Ti segregant at the O-terminated Cu(111)/α-Al2O3(0001) coincidence interface, on the most loosely packed Cu site, 0.72 nm²/solute, 13:4 matched surface cells, rotated 13.9°, Al2O3 strained by -4.2%/-4.2%; r2SCAN (remark: not checked against measurements; an idealized interface, with no sites tried inside the Al2O3; a lower, rearranged form isn't counted; the host has moments that may be an artifact); solute binding energy relative to a substitutional site in bulk Cu, negative if bound -0.29 eV
AlH(CH3)2Cl(ads) → AlH(CH3)Cl(ads) + CH3(ads) on mixed-terminated (Al/Ni) NiAl(110); RPBE//rev-vdW-DF2 (remark: this method puts whole depositions too far uphill); reaction energy for separately adsorbed reactants and products -0.23 eV
h-BN in No. 194, interstitial Pt (Pt_i); HSE06 (remark: a lower state may be missing; a charge may not be stable; this method missed its lab check); upper limit of the stable charge-state range 2 e
amorphous SiO2 with 4.1 Si-CH3 groups/nm², C atom (in a molecule with no bond to the surface; bonded to 4 C) of intact adsorbed dicobalt hexacarbonyl tert-butylacetylene, surface coverage 0.69 nm⁻²; HSE06 ΔSCF on r²SCAN+rVV10 geometries (remark: its lab check passed, but had no case like this; one small patch, and a learned potential made the glass); BE(C 1s) relative to E_vac of the surface prior to adsorption (single-line experimental calibration) 290.22 eV
amorphous Si2N2O (1.7 NH2/nm², 3.4 OH/nm², 3.4 NH/nm²), reaction SiCl4 → SiCl3* + Cl*, in-plane cell area 1.18 nm², pressure of the gas 10 Pa; transition-state theory on rev-vdW-DF2//r²SCAN+rVV10 (remark: this method missed its lab check on sticking probabilities; its edge-sharing tetrahedra may be unusually reactive; one patch of a glass that a learned potential made; the product can fall back, so it assumes a further step that takes 1 s; the slab has a lower form; with estimated vibrations); lg(r_net / s⁻¹) per site, competing pathways excluded, T = 150 °C -3.5; lg(r_net / s⁻¹) per site, competing pathways excluded, T = 250 °C -3.1; lg(r_net / s⁻¹) per site, competing pathways excluded, T = 350 °C -4.4; lg(r_net / s⁻¹) per site, competing pathways excluded, T = 450 °C -5.7
Ta2C in No. 164, Ru diffusion via vacancies, on the Ta sublattice, in a pair with one Ta vacancy; PBEsol on r²SCAN geometries (remark: not checked against measurements; a structure wasn't relaxed in its final electronic state); binding energy of the solute–vacancy pair (positive values mean binding) 0.35 eV
CH3CH2CH3 adsorbate on Mo5Si3(110), Si-terminated; detailed balance with unit sticking on optB88-vdW//rev-vdW-DF2 (remark: the same calculation in rev-vdW-DF2 missed its lab check on binding energies); desorption rate constant at 200 °C, log10(k/s⁻¹) 11.0; desorption rate constant at 300 °C, log10(k/s⁻¹) 11.6; desorption rate constant at 400 °C, log10(k/s⁻¹) 12.0
the gas-phase reaction S(OiPr)2 → S(OiPr) + OiPr; a collision-limit estimate on ωB97M(2)//PBE0-D3(BJ) (remark: not checked against measurements); log10 of an upper bound on the high-pressure rate constant in s⁻¹ at 200 °C -10.0; log10 of an upper bound on the high-pressure rate constant in s⁻¹ at 300 °C -4.6; log10 of an upper bound on the high-pressure rate constant in s⁻¹ at 400 °C -0.9
amorphous In-Ga oxide (In:Ga = 3:1), In atom (bonded to 6 O; 3.50 Å from the defect) (the lower in coupling of 2 such) at an O vacancy holding two H (charge +2; as one H on metal and a hydroxyl; the missing O was bonded to 1 In and 2 Ga; nearest metals Ga at 1.7 Å, Ga at 2.2 Å, In at 2.4 Å, In at 3.2 Å and Ga at 3.4 Å); r2SCAN (remark: such values missed their lab check, which had only other elements; a learned potential made the glass; includes a lasting rearrangement of the glass); ¹¹⁵In nuclear quadrupole coupling constant (C_Q) 242 MHz; η (EFG) 0.06
gaseous Li(NH2); PBE0-D3(BJ); dipole moment 4.85 D; energy of the highest occupied molecular orbital -4.71 eV; calculated ΔE_HOMO-LUMO 3.76 eV; ZPE 61.7 kJ mol⁻¹; S°(298 K) 224 J/(mol K); harmonic frequency of the mode with the highest IR intensity 835 1/cm
H interstitial in 2:2:1 (In:Ga:Zn) amorphous In-Ga-Zn oxide; DD-PBE0 (remark: a learned potential made the glass; not checked against measurements; only 11 of 32 sites gave a value; in r2SCAN it would probably ionise first at some sites; a larger cell would probably lower r2SCAN's barrier at most sites); site-to-site standard deviation of the minimum single-hop barrier from metal-bound H to a hydroxyl, q = -1 0.24 eV
an intermediate of the gas-phase ligand exchange MoO2Br2 + AlI3 → MoO2BrI + AlBrI2, singlet, with both the old and the new bonds; PBE0-D3(BJ)//ωB97X-D3(BJ) (remark: not checked against measurements); relative enthalpy ΔH at 298 K (isolated reactants taken as zero) -47.4 kJ mol⁻¹
gas-phase dissociative electron attachment e⁻ + InMe(NMe2) → InMe⁻ + NMe2; B2GP-PLYP-D3(BJ)//ωB97X-D3(BJ) (remark: not checked against measurements); 0 K thermochemical threshold energy 0.96 eV
gas-phase dissociative electron attachment e⁻ + VCl3(OEt) → VCl2(OEt)⁻ + Cl; PBE0-D3(BJ)//ωB97X-D3(BJ) (remark: not checked against measurements); 0 K thermochemical threshold energy 1.12 eV
N_O in amorphous In-Ga-Zn-O (In:Ga:Zn = 2:1:2), where the host O had bonds of 2.01 Å to Zn and 2.08, 2.19 and 2.24 Å to In, Fermi level at the bottom of the conduction band, with respect to 1/2 N2 and 1/2 O2; HSE06 (remark: a learned potential made the glass; not checked against measurements, and a related check on crystals missed; a single hole may be bound too weakly; one site in one model); formation energy at charge 0 4.81 eV
bare (111) face of copper, tetrakis(dimethylamido)hafnium adsorbed on a full inhibitor layer of iodoethane (bound by EtI → C2H5* + I*; 2.7 per nm²), less one molecule per cell,, A = 1.48 nm² per cell; transition-state theory on rev-vdW-DF2//r²SCAN+rVV10 (remark: not checked against measurements; with estimated vibrations); activation energy for molecular desorption from the Arrhenius equation at 250 °C 0.80 eV; log10 k_des (k_des in s⁻¹) for desorption of the intact molecule at 150 °C 9.6; log10 k_des (k_des in s⁻¹) for desorption of the intact molecule at 250 °C 11.4; log10 k_des (k_des in s⁻¹) for desorption of the intact molecule at 350 °C 12.6
Pbcn TiO2 (100) slab model (α-PbO2 prototype, 5 cation layers, no substrate), Miller indices referred to a 4.5 × 5.5 × 4.9 Å cell, clean surface; r²SCAN+rVV10 (remark: not checked against measurements); mean interplanar spacing of cation planes 1 and 2 over both film surfaces, indexed from each surface inwards 2.238 Å; mean interplanar spacing of cation planes 2 and 3 over both film surfaces, indexed from each surface inwards 2.256 Å
β-Si3N4(0001) with NH2 and NH coverages of 6.0 and 6.0 nm⁻², band of the rock of CH3 bonded to Si (the 3rd highest in wavenumber of 4 such; one mode per cell) at the reacting site after the step N-H* + SiMe3(NMe2) → N-SiMe2(NMe2)* + CH4, in-plane cell area of 1.5 nm²; rev-vdW-DF2 (remark: such values missed their lab check in r2SCAN+rVV10; the product may have lower forms); harmonic wavenumber 735 1/cm
hydroxylated (-111) surface of monoclinic HfO2 with 2.3 terminal OH/nm² and 2.3 bridging OH/nm², band of the symmetric Mo-O stretch of O bonded to Hf and Mo (mixed with the skeletal bend at Hf bonded to seven O; one mode per cell) at the reacting site after the step O-H* + MoO2Cl2 → O-MoO2Cl* + HCl, in-plane cell area of 1.3 nm²; rev-vdW-DF2 (remark: not checked against measurements; the product may have lower forms); absolute IR intensity A per cell (E-field perpendicular to the surface) 56 km/mol
gas-phase reaction Cu(acnac) → Cu + acnac, acnac: 4-methylamino-3-penten-2-onato; ωB97M(2)//PBE0-D3(BJ) (remark: not checked against measurements); BDE_298 362.6 kJ mol⁻¹
wurtzite-structure ZnO containing 4.17 at.% sodium and 4.17 at.% aluminum relative to total cations, σ = 0, single SQS configuration, Zn44Na2Al2O48; PBEsol (remark: not checked against measurements); cell length a 3.234 Å; cell length c 5.216 Å
a-InGaZnO4 (cooling rate 3 K/ps), O atom (bonded to 1 In, 1 Ga and 2 Zn; 2.93 Å from the defect) at an O vacancy holding one H (charge +1; as H on metal; the missing O was bonded to 2 In, 1 Ga and 1 Zn; nearest metals Ga at 1.6 Å, Zn at 2.0 Å, In at 2.2 Å, In at 2.6 Å and Zn at 3.3 Å); r2SCAN (remark: not checked against measurements; a learned potential made the glass; without the cell's charged background, about 0.2 eV higher per unit of positive charge; with the core hole its sign may differ); initial-state contribution to the O 1s binding energy shift from the average over O atoms in the defect-free film 0.27 eV; initial-state O 1s core-level binding energy shift relative to the same atom in the defect-free structure 0.29 eV
adsorbate-free Mo (110) facet, O atom (bonded to N, and to 2 Mo of the surface) of intact adsorbed NO, surface coverage 0.89 nm⁻²; r²SCAN on r²SCAN+rVV10 geometries; Q_Bader of O (ground state) -0.72 e; q_Bader(O) with the core hole (hole charge included) -0.52 e; Bader electrons gained by the adsorbate upon core-hole creation (overestimates the charge transfer) 0.78
Si(100)-p(2×2) (clean, buckled dimers), N atom (bonded to H and 2 Si, and to Si of the surface) of intact adsorbed SiMe3(NHSiMe3), surface coverage 0.85 nm⁻²; PBEsol ΔSCF on r²SCAN+rVV10 geometries (remark: its lab check passed, but had no case like this; at best metastable, as a reacted form is lower); BE(N 1s) relative to E_vac of the surface prior to adsorption (single-line experimental calibration) 404.47 eV